formula  space group  system  theory  calculated bandgap [eV]
tetragonal In₂Al₄P₃Sb₃  P4̄m2  at the lattice parameters of Ga₂Al₄P₃Sb₃  N12-SX  1.16